DFT results

Ge2STe (space group P21/m), (110) surface, 6.6 Å film; HSE06; surface energy σ 0.11 J/m2
Cu1 Sb2 Y1 (space group P4/nmm), (100)-oriented surface, 10.6 Å thick film; PBEsol; surface energy σ 0.93 J/m2
Au1 I4 K5 (space group I4/mmm), (110)-oriented surface, 13.9 Å thick film; r²SCAN; surface energy σ 0.11 J/m2
ScAl2Si (space group I-4m2), (100) surface, 7.7 Å film; r2SCAN+D3(BJ); surface energy σ 1.59 J/m2